Calculated properties

- Ti3TaNb, thin film exposing the (110) face, ~10 Å thick, indexed on the ordered crystal's axes, outermost Nb replaced by V: GGA-PBEsol electron work function 3.66 eV
- ordered W0.5Mo0.5Si (110) surface (space group P4mm), thickness t = 6.7 Å: GGA-PBEsol surface energy σ 2.45 J m-2
- CrAl3 (space group P63/mmc), (0001) surface, 9.1 Å film: LDA (remark: doubtful) surface energy σ 1.12 J m-2
- RuCo2Al (space group Fm-3m): LDA (remark: doubtful: it includes the strain energy of another functional's geometry) enthalpy of formation -0.10 eV per atom
- ZrNb2N (space group P4/nmm), (100) surface, 4.9 Å film: r²SCAN mean nearest-neighbour distance 2.251 angstrom, geometric slab thickness excluding atomic radii 3.199 angstrom, smallest interatomic separation 1.978 angstrom
- rhombohedral NdOF (0001) surface, thickness t = 6.5 Å: r2SCAN+SOC valence band maximum below the vacuum level 5.17 eV
- Cs2TcF6 (space group P-3m1): GGA-PBEsol (remark: doubtful: the average over energy may be far from the value at the Fermi level itself, and can even change the other way) density of states within about 0.2 eV of the Fermi energy 1.817 states/eV per atom
- HfPd2Cu (110) surface (space group P4/mmm), thickness t = 9.4 Å: r²SCAN (remark: doubtful) density of states within about 0.2 eV of the Fermi energy 0.372 states/eV per atom
- Ag2Cu5 (11-20) surface (space group R-3m), thickness t = 6.7 Å: LDA (remark: doubtful) density of states within about 0.2 eV of the Fermi energy 0.332 states/eV per atom
- Mg2TeS (space group Cmmm): GGA-PBEsol arithmetic mean of the Voigt and Reuss shear moduli 9.00 GPa, VRH Young's modulus 25.14 GPa, VRH Poisson's ratio 0.396, polycrystalline longitudinal sound velocity 4.168 km s⁻¹
- YSc2Cu (space group Cmcm), neutral Cu-on-Sc antisite, 32-atom cell, from the pure elements: r²SCAN energy of formation 0.64 eV
- SrNiGe2 (space group Cmmm): HSE06 density of states within about 0.2 eV of the Fermi energy 0.365 states/eV per atom
- TcCl3 (space group R-3m), Te substituting for Cl (site 2 of 3), 1 in 18: DD-PBE0 (remark: doubtful: the cells may be in different spin or electronic states, so their differences needn't come from the stated change) theoretical largest eigenvalue gap in the neighborhood of the Fermi level 1.604 eV, theoretical E_LUMO − E_HOMO 1.604 eV
- Pd2ZnIn (space group P4/mmm), In-site Cd, substitution level 1/8: r2SCAN+D3(BJ) (remark: doubtful: it includes the strain energy of another functional's geometry) energy of substitution 0.04 eV
- LaPt2PdSi2 (space group C2/m), Pt-site Ir, substitution level 1/8: HSE06 density of states within about 0.4 eV of the Fermi energy 0.274 states/eV per atom
- FePd2Cu (100) surface (space group I4/mmm), thickness t = 5.8 Å: TASK density of states within about 0.2 eV of the Fermi energy 0.714 states/eV per atom, spin polarization near EF -63.57 %, maximum atom-resolved spin moment 3.665 μB